Calculated properties

bismuth antimonide BiSb [P6<sub>3</sub>mc] by PET-OMat-S (machine-learned potential) -> formation energy 0.1 eV/atom